* GeO (Pca21), Ni on Ge's site: r2SCAN+rVV10 with HSE06 band edges number of unpaired electrons per defect of charge 0 2, number of unpaired electrons per defect of charge -1 1, number of unpaired electrons per defect of charge -2 0.00
* SrxBa1−xBi2Ta2O9 (x = 0.5) (I4/mmm), random-alloy phase: r2SCAN (remark: The cell didn't keep the structure that is given, since the atoms of one kind of site moved 0.47 Å together, so its values are those of a distorted form) mixing energy -16.7 meV atom⁻¹, ΔH_mix/[x(1 − x)] -0.935 eV per shared site, mass density 8.75 g cm⁻³, relative volume of mixing ΔV_mix/V_Vegard 3.5 %
* CaGaO(BO3) (Ccc2), native O interstitial, Δμ at the growth limit of lowest defect ΔHf: r2SCAN with HSE06 band edges midgap formation energy 2.68 eV
* wurtzite AlN (P63mc), complex of interstitial H and interstitial H: PBE0 association energy for H_i[1+] + H_i[1+] → (H_i–H_i)[2+] (energy cost of separating the pair) -0.28 eV, association energy for H_i[1−] + H_i[1+] → (H_i–H_i)[0] (energy cost of separating the pair) 1.60 eV, association energy for H_i[1−] + H_i[1−] → (H_i–H_i)[2−] (energy cost of separating the pair) -0.36 eV
* TmMoO4F (C2/m), F vacancy defect: r2SCAN with HSE06 band edges (remark: further charges may be stable; 4f levels left out) (0/1+) donor level above the valence band 3.56 eV, (0/1+) donor level below the conduction band 1.65 eV
* BaIrSn3 (I4mm), (001)-oriented surface, half a plane of Ba termination above Sn: r2SCAN work function Φ 2.72 eV
* Cr2C (Pbcn), (111)-oriented surface, Cr termination above Cr and Cr: r2SCAN surface relaxation Δz of the outer Cr atoms (relative to the slab center, outward positive) -0.09 Å
* WC-type ZrSe (P-6m2), (0001) surface, ending in half a plane of Se over Zr: r2SCAN work function Φ 4.85 eV
* perovskite-type TmRh3B, (110)-oriented surface, TmRhB termination above 2 Rh and, on the other side, 2 Rh termination above TmRhB: r2SCAN average surface formation energy 2.31 J/m2, average isotropic surface stress (positive = tensile) 1.3 N/m
* ZrPtGe (Pnma), (001)-oriented surface, Pt termination above Ge: r2SCAN mean of the two principal surface stresses (tension positive) 2.4 N/m
* LaP5 (P21/m), neutral P vacancy, site 2e at 0.56 0.25 0.34, P-rich: r2SCAN unrelaxed formation energy E_f 1.79 eV
* Ga3AlO6 (P-1), F atom occupying an O lattice site, 2i Wyckoff site with reduced coordinates (0.23, 0.33, 0.39): r2SCAN with HSE06 band edges (remark: further charges may be stable) number of unpaired electrons per defect of charge +1 0.00, number of unpaired electrons per defect of charge 0 1
* Ba3Sc2WO9 (P-3m1), (10-10)-oriented surface, half a plane of O termination above BaSc: r2SCAN occupied surface-state energy referenced to the valence band top 0.16 eV, mean of the two principal surface stresses (tension positive) 0.8 N/m
* Gd0.5Y0.5TaO4 (C2/c), random alloy: r2SCAN ΔEf -3.53 eV per atom
* Zn2GeO4 (R-3), (10-11)-oriented surface, O (out of ZnO) termination above Zn, Zn, O, Ge, 2 O and O, from the bulk band edges: HSE06 VBM depth below vacuum 8.76 eV
* sulvanite-type Cu3NbTe4, native Nb interstitial: r2SCAN+rVV10 with HSE06 band edges number of unpaired electrons per defect of charge +2 1, number of unpaired electrons per defect of charge +1 2, number of unpaired electrons per defect of charge 0 1, number of unpaired electrons per defect of charge -1 0.00